Computed values

With r²SCAN, we obtain for Fe₂GaRu (F4̄3m) a volume magnetization μ0M of 1.36 T and a spin polarization at EF of -54 %.

Calculations on AcKO₃Pb (P2₁/m) with r2SCAN+rVV10 yield a CBM effective mass of 0.44 m_e.

With r²SCAN, we obtain for GeSc₄Se₂ (Cmcm) a ΔEf of -1.32 eV atom⁻¹.

Calculations on FeCo2Pt (I4/mmm) with r²SCAN yield an orbital-resolved DOS at EF for Fe 3d (eV⁻¹ per Fe atom) of 0.42, an orbital-resolved DOS at EF for Co 3d (eV⁻¹ per Co atom) of 0.86 and an orbital-resolved DOS at EF for Pt 5d (eV⁻¹ per Pt atom) of 0.32.

With r²SCAN, we obtain for Cu₃Zn (Imm2) an ε2^inter(3 eV) of 5.9 and an ε2^inter(5 eV) of 6.6.

With r2SCAN+rVV10, we obtain for AgBa₂Te₅Zr (Cmc2₁) a mean atoms-in-molecules (AIM) charge on Ag of 0.01 e, a mean atoms-in-molecules (AIM) charge on Ba of 1.38 e, a mean atoms-in-molecules (AIM) charge on Zr of 1.81 e and a mean atoms-in-molecules (AIM) charge on Te of -0.92 e.

With r2SCAN+rVV10, we obtain for C₇H₅ClO₂Os (P2₁/c) a 2p-projected electron count per O site in the occupied bands of 4.4, an occupied O 2p band centre relative to the VBM of -6.00 eV, a 3p-projected electron count per Cl site in the occupied bands of 5.5 and an occupied Cl 3p band centre relative to the VBM of -1.99 eV.

Calculations on C₆H₆As₂Cl₄N₂ (P1̄) with r2SCAN+rVV10 yield a ΔE(VB1–VB2) of 0.09 eV.

With r²SCAN, we obtain for Bi₁₄O₂₄S (Cm) a principal EFG component Vzz at the S site of -1.03 ×10²¹ V/m², a η of the EFG at S of 0.83, a size of the S NMR quadrupolar coupling CQ of 1.74 MHz and a frequency of the uppermost S NQR line of 0.963 MHz.

With r²SCAN, we obtain for CuFNb₂O₆Sr (I4̄m2) a size of the Cu NMR quadrupolar coupling CQ of 30.1 MHz, a frequency of the uppermost Cu NQR line of 15.0 MHz, a principal EFG component Vzz at the Nb site of 5.64 ×10²¹ V/m², a η of the EFG at Nb of 0.89, a size of the Nb NMR quadrupolar coupling CQ of 43.6 MHz and a frequency of the uppermost Nb NQR line of 6.79 MHz.

Calculations on Hf₃Pd₁₂Zr (P4/mmm) with r²SCAN yield a Hf–Pd nearest-neighbor distance of 2.81 Å, a first-neighbor distance r(Pd–Pd) of 2.81 Å and a Zr–Pd nearest-neighbor distance of 2.82 Å.

Calculations on O₆Sb₂TiZn (Pm) with r²SCAN yield a me*[010] of 2.3 m_e, an effective mass mn* for electrons 5° away from [101] of 5.3 m_e and an effective mass mn* for electrons 4° away from [101̄] of 6.5 m_e.

Calculations on Sc4MgPt5 (P4/mmm) with r²SCAN yield a Fermi-level density of states of 0.46 per eV per atom.

With r2SCAN+U, we obtain for MnNi₂O₂₄P₆Ti₃ (R3) an elastic constant C11 of 235 GPa, an elastic constant C12 of 110 GPa, an elastic constant C13 of 85.2 GPa, an elastic constant C33 of 187 GPa, an elastic constant C44 of 53.1 GPa and an elastic constant C14 of -1.5 GPa.

Calculations on C₁₀H₁₁MnO₃ (P2₁/m) with r2SCAN+rVV10 yield a H–C nearest-neighbor distance of 1.08 Å, a C–O nearest-neighbor distance of 1.15 Å, a first-neighbor distance r(C–C) of 1.41 Å and a Mn–C nearest-neighbor distance of 1.78 Å.

Calculations on SrAuZn2In (Imm2) with r²SCAN yield a volume-specific absorption cross-section σ_abs/V of a small sphere in H₂O (400–700 nm) of 25 μm²/μm³ and a volume-specific absorption cross-section σ_abs/V of a small sphere in H₂O (700–1350 nm) of 4.5 μm²/μm³.

Calculations on Ag₂CaSi₂ (P4/nmm) with r²SCAN yield a 4d-projected electron count per Ag site in the occupied bands of 9.7, an Ag 4d-band center vs. EF (occupied states) of -5.62 eV, a 3p-projected electron count per Si site in the occupied bands of 3.4 and a Si 3p-band center vs. EF (occupied states) of -2.94 eV.

Calculations on Ba₂NpScSe₆ (P2₁/c) with r2SCAN+rVV10 yield a total magnetic moment per atom of 0.00 μB per atom.

With r²SCAN, we obtain for the 119Sn Mössbauer resonance in In₄Sn₄Sr (P4₂/nmc) a Sn IS vs. CaSnO₃ or SnO₂ of 2.76 mm/s, a QS(Sn) of 0.84 mm/s, a principal EFG component Vzz at the Sn site of -9.26 ×10²¹ V/m² and a η of the EFG at Sn of 0.75.

Calculations on C₂₄H₄₂As₂Cl₂Pd (P1̄) with r2SCAN+rVV10 shifted to the HSE06 gap yield a zero-frequency electronic refractive index of 1.78, an ε_inf of 3.17, a refractive index n (λ = 589 nm) of 1.83, a Δn(λ → ∞) of 0.141, an optical anisotropy Δn (589 nm) of 0.184 and a constringence of 19.

Calculations on GaHo (Cmcm) with r²SCAN yield a volume-specific absorption cross-section σ_abs/V of a small sphere in H₂O (400–700 nm) of 19 μm²/μm³ and a volume-specific absorption cross-section σ_abs/V of a small sphere in H₂O (700–1350 nm) of 6.9 μm²/μm³.

With r²SCAN, we obtain for Mo₃NPdPt (P2₁3) a 4d-projected electron count per Mo site in the occupied bands of 5.0, a Mo 4d-band center vs. EF (occupied states) of -3.01 eV, a 4d-projected electron count per Pd site in the occupied bands of 9.1, a Pd 4d-band center vs. EF (occupied states) of -3.90 eV, a 5d-projected electron count per Pt site in the occupied bands of 8.8 and a Pt 5d-band center vs. EF (occupied states) of -4.09 eV.

Calculations on AuCuSr₃ (C2/m) with r²SCAN yield a 3d-projected electron count per Cu site in the occupied bands of 9.9, a Cu 3d-band center vs. EF (occupied states) of -2.99 eV, a 5d-projected electron count per Au site in the occupied bands of 9.9 and an Au 5d-band center vs. EF (occupied states) of -4.57 eV.

With r²SCAN, we obtain for Fe₂IrPt₈ (C2/m) a principal EFG component Vzz at the Fe site of 1.29 ×10²¹ V/m² and a η of the EFG at Fe of 0.75.

With r²SCAN, we obtain for CNbSc (Pmmn) a 3d-projected electron count per Sc site in the occupied bands of 1.8, a Sc 3d-band center vs. EF (occupied states) of -1.62 eV, a 4d-projected electron count per Nb site in the occupied bands of 4.0, a Nb 4d-band center vs. EF (occupied states) of -2.78 eV, a 2p-projected electron count per C site in the occupied bands of 3.3 and a C 2p-band center vs. EF (occupied states) of -3.66 eV.

Calculations on Sc₂Si₅V₄ (Ibam) with r²SCAN yield a ΔEf of -0.72 eV atom⁻¹.

With r²SCAN, we obtain for AgReF6 (R-3) an elastic constant C15 of 4.5 GPa.

Calculations on Fe₂SeTe₃ (Pm) with r²SCAN yield an elastic constant C11 of 123 GPa, an elastic constant C12 of 29.5 GPa, an elastic constant C13 of 32.5 GPa, an elastic constant C22 of 66.7 GPa, an elastic constant C23 of 21.8 GPa and an elastic constant C33 of 102 GPa.

With r2SCAN+U, we obtain for FeO₆Sr₂Zr (Fm3̄m) a ħω_p of 2.64 eV, an RMS Fermi velocity of 5.11 ×10⁵ m/s and a ρ·λ of 36.3 ×10⁻¹⁶ Ω m².

With r2SCAN+rVV10, we obtain for Ba₃InSb₃ (Cmce) a mean atoms-in-molecules (AIM) charge on Ba of 1.33 e, a mean atoms-in-molecules (AIM) charge on In of 0.27 e and a mean atoms-in-molecules (AIM) charge on Sb of -1.42 e.

Calculations on Ti2MnNiPt2Ga2 (P-4m2) with r²SCAN yield a 5d-projected electron count per Pt site in the occupied bands of 8.9, a Pt 5d-band center vs. EF (occupied states) of -4.50 eV, a 4s-projected electron count per Ga site in the occupied bands of 1.2, a Ga 4s-band center vs. EF (occupied states) of -7.71 eV, a 4p-projected electron count per Ga site in the occupied bands of 2.7 and a Ga 4p-band center vs. EF (occupied states) of -3.91 eV.

With r2SCAN+rVV10, we obtain for C₁₆H₁₄O₁₀ (P1̄) a hole effective mass mh* at 6° from [010] of 2.4 m_e, a hole effective mass at 28° from [111̄] of 9.1 m_e and a hole effective mass at 14° from [101] of 18 m_e.